Calculated properties

Calculations on ZnGeHfSnO6 in R3 with r2SCAN0 (remark: doubtful: it includes the strain energy of another functional's geometry) yield an alloy formation enthalpy from the R3 parent compounds ZnGeSn2O6 and ZnGeHf2O6 of 1.296 meV atom⁻¹.